{"compound": "hexagonal UHg₂ (10-11)", "space_group": "P6/mmm", "system": "9.8 Å film", "method": "GGA-PBEsol", "work function Φ [eV]": 3.96}
{"compound": "CaIn₂Ir₄Ge₄", "system": "(001)-cut slab, about 13 Å thick (on the ordered crystal's own axes), with Pb for the outermost Ge", "method": "LDA", "work function Φ [eV]": 4.32}